Formula & Method & Relative Sn-s weight at the conduction band edge [%] \\
\hline
orthorhombic CaSnO3 & r2SCAN & 36.9 \\